Compound, Space group, Functional, Result
AgPdP2O7, C2, r2SCAN, magnetic moment per atom 0.00 μB/atom
Zr4Ni3Al16, P4/mmm, r2SCAN, nearest-neighbour Ni–Al distance 2.30 angstrom; first-neighbor distance r(Al–Al) 2.62 angstrom; nearest-neighbour Zr–Al distance 2.92 angstrom